Simulation summary

Calculations on an α-In2Se3-type monolayer of In2S3 in its polar form (the polar form is taken with its fourfold metal below and sixfold above, doped by two symmetric gates, carriers at 300 K, atoms held fixed, steps are vacuum above minus below, each extrapolated to the plane midway between the outermost atoms) with PBEsol with spin-orbit coupling (remark: not checked against measurements) yield a potential step at a hole density of 10×10¹³ cm⁻² of -1153.5 mV, a potential step at a hole density of 3×10¹³ cm⁻² of -1394.1 mV, a potential step at a hole density of 1×10¹³ cm⁻² of -1463.5 mV, a potential step at zero carrier density of -1498.2 mV, an electrostatic potential step at n_e = 1×10¹³ cm⁻² of -1462.2 mV and an electrostatic potential step at n_e = 3×10¹³ cm⁻² of -1388.3 mV.